Q: What does HSE06+D3(BJ) give for a freestanding sheet of WMo2S6 in Cm (thickness of 2 layers) (remark: doubtful)?
A: The IP is 5.89 eV.

Task: estimate the DFT (PBEsol) result for YScTaNbO8 in P2.
Answer: direction-averaged optical dielectric constant 5.068 and mean long-wavelength refractive index 2.251

Q: What does GW (G₀W₀@r2SCAN) give for Sb4S2SeTe3 in Cm?
A: The calculated min. direct gap is 0.717 eV.

Q: What does r2SCAN+D3(BJ) give for a neutral vacant I site (site 2 of 2) in ZrS2I2 in P-1 (periodic cell with 30 atoms)?
A: The mean outward relaxation of the nearest neighbours around the defect is 0.247 Å and the displacement d_max of the most displaced host atom is 0.269 Å.

Task: estimate the HSE06 hybrid DFT result for Sb4S3Te3 in P1.
Answer: calculated largest energy gap near the Fermi level 1.377 eV and calculated electronic gap between occupied and empty levels 1.377 eV

Task: estimate the rVV10 result for a neutral Hf antisite on the Te site (site 4 of 4) in Hf3TiSe4Te4 in P3m1 (periodic cell with 36 atoms).
Answer: density of electronic states g(E) within roughly 0.4 eV on either side of the Fermi level 0.519 states/eV per atom

Task: estimate the HSE06 hybrid DFT result for the (11-20) surface of LiN3 in R-3m (6.5 Å film).
Answer: surface energy σ 0.08 J/m^2

Q: What does DD-r2SCANH+SOC give for MgZn3Ga2P2N8 in P1?
A: The calculated band gap is 4.37 eV.

Q: What does SCAN give for NbSn2PtTe4Se4 in P2/m (remark: doubtful: it includes the strain energy of another functional's geometry)?
A: The formation energy from the elements is -0.34 eV atom⁻¹.

Q: What does TASK give for MgZn2S2Te in Imm2?
A: The electron band mass is 0.26 m_0.

Task: estimate the MACE-MPA-0 (machine-learned potential) result for MgHf4Zr5 (110) in P4/mmm (film 8.9 angstroms in thickness).
Answer: surface energy σ 1.40 J/m^2

Q: What does r2SCAN meta-GGA give for a neutral vacant Ga site in GaAl3P2As2 in R3m (32-atom cell, chemical potentials of the pure elements)?
A: The formation energy is 4.68 eV.

Q: What does r2SCAN meta-GGA give for Al on the Fe site in hexagonal Fe3Ge (1/18 substitution)?
A: The density of electronic states g(E) within roughly 0.4 eV on either side of the Fermi level is 0.566 states/eV per atom, the spin polarization around the Fermi energy is -24.27 %, the total spin magnetic moment of the cell is 40.33 μB and the highest spin moment of any atom is 2.560 μB.

Task: estimate the SCAN+rVV10 result for In2GaP2As (010) in Cm (film 6.1 angstroms in thickness).
Answer: IP 5.35 eV

Task: estimate the DFT (PBEsol) result for a neutral vacant Si site (next to 4 Si) in GeSi2 in Pmna (24-atom simulation cell, Si-rich chemical potentials).
Answer: formation energy 2.93 eV

Q: What does r2SCAN meta-GGA give for PtAu5Zn2 in Pm (two dopants in close proximity)?
A: The minimum distance between the two platinum atoms is 2.921 Å.

Q: What does r2SCAN meta-GGA give for Co2Pd2Ni (11-20) in R3m (film 6.5 angstroms in thickness)?
A: The work function φ is 4.45 eV.

Q: What does r2SCAN meta-GGA give for P substituting for Sb in Ca2Sb2O7 in Fd-3m (1 in 8) (remark: doubtful)?
A: The ΔE_sub is -0.13 eV.

Q: What does BEEF-vdW give for Re on the Zr site in c-trizirconium tetranitride (1/12 substitution)?
A: The ΔE_sub is 5.47 eV.

Q: What does HLE17 give for V substituting for Cu in CuSiO3 in Pmma (12.5% V) (remark: not the ground state; doubtful)?
A: The total spin magnetic moment of the cell is 0.056 μB and the highest spin moment of any atom is 1.926 μB.

Q: What does r2SCAN meta-GGA give for F on the O site (4-fold site) in M-type gadolinium orthotantalate (x_F = 6.25%)?
A: The highest spin moment of any atom is 6.921 μB.

Q: What does r2SCAN+D3(BJ) give for Br on the S site in Sr2SnO2S2 in C2/m (1/8 substitution)?
A: The ΔE_sub is 0.97 eV.

Q: What does r2SCAN meta-GGA give for CdHgZn2Te4 in I-4?
A: The average volume per atom is 31.5 Å³/atom.

Q: What does r2SCAN+rVV10+SOC give for Zr on the Ta site (site 1 of 3) in ordered Ta0.875Nb0.125 in I4/mmm (x_Zr = 7.14%)?
A: The density of electronic states g(E) within roughly 0.4 eV on either side of the Fermi level is 1.335 states/eV per atom.

Q: What does r2SCAN meta-GGA give for La on the Y site in Y3Sc2Sb3 in P63/mcm (x_La = 5.56%)?
A: The density of electronic states g(E) within roughly 0.4 eV on either side of the Fermi level is 0.772 states/eV per atom.

Task: estimate the DFT (PBEsol) result for MgAu2ZnAl in P3m1.
Answer: formation energy from the elements -0.41 eV atom⁻¹

Q: What does DFT (PBEsol) give for SrCaCu2P2 (11-20) in P-3m1 (film 8.0 angstroms in thickness)?
A: The IP is 3.46 eV.

Q: What does DFT-LDA give for Al substituting for Pb (site 2 of 3) in Pb3Sn2HgTe6 in Pm (1 in 6)?
A: The density of electronic states g(E) within roughly 0.4 eV on either side of the Fermi level is 0.271 states/eV per atom.

Q: What does r2SCAN meta-GGA give for Nb on the Ta site in TaVMo6 in P4/mmm (1/4 substitution)?
A: The lattice parameter a is 4.449 Å, the unit-cell parameter c is 6.295 Å, the avg. dopant–NN distance (8 neighbors) is 2.739 Å and the relative change in volume per atom is 0.018 %.

Task: estimate the DFT (PBEsol) result for Nb8Mn3Fe5 in Pm-3m.
Answer: calculated band gap 0.00 eV

Q: What does PET-MAD-S 1.6 (machine-learned potential) give for a neutral Au antisite on the Ca site in CaPdAu in C2/m (36-atom cell, chemical potentials of the pure elements)?
A: The formation energy is 0.78 eV.

Q: What does optB86b-vdW give for neutral interstitial Cd in ordered Cd0.5Hg0.5Se in I-42d (32-atom cell, chemical potentials of the pure elements) (remark: doubtful: it includes the strain energy of another functional's geometry)?
A: The formation energy is 0.90 eV.